Computed values

* IrPdSi$_2$ (P2$_1$/m), (010) slab, 8.8 Å film: PBEsol work function 4.85 eV
* MgHfIr$_2$ (Fm-3m), (110) slab, 4.5 Å film: r²SCAN (remark: doubtful) work function 4.39 eV